Simulation summary

Calculations on Cl at the asymmetric 104° grain boundary (2 -3 5)/(-1 0 -1) in MnP-type NiSi (lowest-energy configuration from the search, coverage 3.16 nm⁻²) with RPBE (remark: not checked against measurements; the solute changed the boundary's structure; counted from an added atom in the bulk, though it's lower there on a host's site; a lower structure may exist) yield a segregation energy from an interstitial site in bulk NiSi (negative if bound) (mean per solute atom) of -4.17 eV.